DFT results

formula, space group, case, method, surface energy σ [J/m2]
BaCu2O3(001) surface, Cmmm, half a layer of Ba termination above Cu2O3, DFT-r2SCAN, 0.67
MgP2O6 (magnesium metaphosphate), C2/c, "(010) slab, 2 O termination above Mg", DFT-r2SCAN, 1.05
arsenopyrite-type RuSbTe(100) surface, -, Te termination above Ru, DFT-r2SCAN, 0.94
HoCo3Cu2(10-11) surface, P6/mmm, half a layer of Co termination above Cu, DFT-r2SCAN, 2.02
PbSn3Te4, Cmmm, "(201) surface, ending in PbSn3Te4 over PbSn3Te4", r²SCAN+rVV10, 0.33
Sr2Pt2In(001) surface, C2/c, half a layer of In termination above Sr, DFT-r2SCAN, 0.89
Ba2YInSe5(010) surface, Cmc21, Se termination above InSe, r²SCAN+rVV10, 0.52
LaRu2P2(101) surface, I4/mmm, P termination above Ru, DFT-r2SCAN, 1.63
Fe3Al2B2, P2/m, "(001) surface, ending in Al over Fe", DFT-r2SCAN, 2.23
SrFe(AsO4)2(100) surface, C2/m, O termination above O and As, r²SCAN+U, 0.57
2H-copper(I) ferrite(11-20) surface, -, CuFeO2 termination above CuFeO2, r²SCAN+U, 1.03
fibrous red phosphorus (P), -, "(-111) slab, 12 P termination above P", r²SCAN+rVV10, 0.14
Nb2Pt3, Immm, "(110) surface, ending in Nb2Pt3 over Nb2Pt3", DFT-r2SCAN, 2.10
Tb2Co2I(0001) surface, P63/mmc, half a layer of I termination above Tb, DFT-r2SCAN, 0.35
C13H13AgN4O3S, P-1, "(010) surface, ending in H over 2 H and C", r²SCAN+rVV10, 0.13
Te2O3F2(001) surface, P-1, F termination above OF, r²SCAN+rVV10, 0.30
La2O2Te, I4/mmm, "(101) surface, ending in La over O", DFT-r2SCAN, 0.88
Ta5NbC6, C2/m, "(001) surface, ending in half a plane of Ta2Nb over 3 C", DFT-r2SCAN, 3.63
anorpiment (As2S3), P-1, "(010) surface, ending in S over S and As", r²SCAN+rVV10, 0.33
stannite-type copper manganese tin sulfide(001) surface, -, half a layer of Cu termination above 2 S, DFT-r2SCAN, 0.37
SrMg2Au(100) surface, Cmcm, SrMg2Au termination above SrMg2Au, DFT-r2SCAN, 0.79
BaPtO3 (barium platinate), P63mc, "(10-10) slab, Ba termination above O", DFT-r2SCAN, 0.53
mullite-type Bi2Ga2Al2O9(100) surface, -, Bi termination above Ga, DFT-r2SCAN, 1.21
alpha-barium borate(10-110) surface, -, O termination above BO, DFT-r2SCAN, 0.38
Fe2P2O7 (iron(II) pyrophosphate), P-1, "(010) slab, 2 O termination above Fe", r²SCAN+U, 0.62
Ti3P(001) surface, P42/n, Ti termination above Ti and TiP, DFT-r2SCAN, 2.27
CaZnSbF(100) surface, P4/nmm, CaZnSbF termination above CaZnSbF, DFT-r2SCAN, 0.57
antiperovskite La3InC(110) surface, -, half a layer of La termination above LaInC, DFT-r2SCAN, 0.83
CuGaGeTe4(100) surface, I-4, 2 Te termination above CuGaGe, r²SCAN+rVV10, 0.49
Co2Al5(0001) surface, P63/mmc, half a layer of Al termination above 3 Al, DFT-r2SCAN, 1.59
LaSF (lanthanum fluoride sulfide), P4/nmm, "(001) slab, S termination above La", DFT-r2SCAN, 0.59
YPdPtSi2(112) surface, P4/nmm, PtSi termination above Y2Pd2Si2, DFT-r2SCAN, 1.36